r²SCAN run on Hf₅Se₄ in I4/m finished: NN Hf–Se separation = 2.73 Å
r²SCAN run on YPd₆Cu in P4/mmm finished: NN Pd–Cu separation = 2.71 Å, minimum Pd–Pd interatomic distance = 2.71 Å, NN Y–Pd separation = 2.83 Å
r²SCAN run on RhPdCu₆ in P4/mmm finished: elastic stiffness constant C11 = 202 GPa, elastic stiffness constant C12 = 171 GPa, elastic stiffness constant C13 = 161 GPa, elastic stiffness constant C33 = 207 GPa, elastic stiffness constant C44 = 81.0 GPa, elastic stiffness constant C66 = 87.1 GPa
r²SCAN run on ErCuAs2 in P4/nmm finished: interband part of Im ε(ω) at a photon energy of 0.5 eV = 24, interband part of Im ε(ω) at a photon energy of 0.75 eV = 20, interband part of Im ε(ω) at a photon energy of 1 eV = 12, interband part of Im ε(ω) at a photon energy of 1.25 eV = 11, interband part of Im ε(ω) at a photon energy of 1.5 eV = 11, interband part of Im ε(ω) at a photon energy of 2 eV = 12
r²SCAN run on Ca₄Pd₇Au₆ in Im3̄m finished: Pd 4d PDOS per atom integrated over occupied states = 9.5, centroid of the occupied Pd 4d PDOS (EF = 0) = -2.61 eV, Au 5d PDOS per atom integrated over occupied states = 9.8, centroid of the occupied Au 5d PDOS (EF = 0) = -4.58 eV
HSE06 run on trimanganese diphosphide in C2/m finished: calculated bandgap energy = 0.00 eV
r2SCAN shifted to the HSE06 gap run on NaZr2(PO4)3 in R-3c finished: refractive index perpendicular to the c axis at 589 nm = 1.66, refractive index along the c axis at 589 nm = 1.68
HSE06 run on K₃Mg₂USe₆ in C2/m finished: calculated minimum direct band gap = 2.28 eV
r²SCAN run on Cs₂Rb₂P₂O₇ in C2/m finished: O 2p PDOS per atom integrated over occupied states = 5.1, occupied O 2p band center relative to the valence band maximum = -2.23 eV
r²SCAN run on Pd5Au7 in C2/m finished: resistivity × MFP, worst axis = 14.1 ×10⁻¹⁶ Ω m²
r²SCAN run on LaZr₂Zn₉ in R3̄m finished: average net Bader charge per La atom = 1.34 e, average net Bader charge per Zr atom = 1.20 e, average net Bader charge per Zn atom = -0.42 e
HSE06 run on SrNi2Ti2O7 in Fmm2 finished: calculated bandgap energy = 3.88 eV
r2SCAN+U run on BaCuCrF₇ in Cc finished: shear elastic modulus = 28.5 GPa, Young's modulus of elasticity = 75.2 GPa, ν = 0.32, density = 4.93 g cm⁻³, modulus of hydrostatic compression = 68.0 GPa, universal anisotropy index A^U = 0.84
r²SCAN run on URh₅Zn₂ in I4/mmm finished: average interband contribution to Im(ε) in the 800–2500 nm range = 48
r²SCAN run on D019 MgCd₃ finished: mean Bader atomic volume of magnesium = 7.2 Å³, mean Bader atomic volume of cadmium = 25.6 Å³
r²SCAN run on Ti₂RhPt₆ in C2/m finished: formation energy from the elements = -0.76 eV per atom